DFT results

| crystal | space group | case | theory | remark | result |
|---|---|---|---|---|---|
| Co2NiPtAl4 | Pmm2, no. 25 | - | DFT-r2SCAN | doubtful | atomic volume 12 Å³ per atom |
| FePt6In | P4/mmm, no. 123 | - | PBEsol+DMFT | - | maximum dynamically screened moment of a d shell in the paramagnetic state 2.900 μ_B; largest instantaneous d-shell magnetic moment 3.038 μ_B |
| Ba2Bi2S7 | Imma, no. 74 | - | DFT-PBEsol | - | atomic volume 28 Å³ per atom |
| InAt | Fm-3m | - | DFT-r2SCAN | - | compression modulus 15 GPa |
| Sc4CdCu2Zn | R-3m | +0.75% biaxial strain in the (0001) plane | DFT-r2SCAN | - | ε⊥ (normal to the (0001) plane) -0.424 % |
| K4Ca4AsP3 | Amm2 | - | PBE0 | - | computed bandgap 2.9 eV |
| CH3F2NOS | P-1 | - | HSE06+D3(BJ) | doubtful | hole effective mass (harmonic mean over directions) 6.549 m_0 |
| BaScAuTe3 | Cmcm, no. 63 | - | DFT-PBEsol | - | lowest q = 0 optical phonon frequency ν_opt (minus sign if imaginary) -30.85 1/cm |